With r2SCAN, we obtain for ZrMo5Ge2 [P-4m2] a resistivity from phonons at 300 K (in the basal plane) of 26.87 μΩ cm, a resistivity from phonons at 300 K (along c) of 38.73 μΩ cm, an electron-phonon coupling constant λ of 0.511 and an electrons' mean free path at 300 K of 4.681 nm.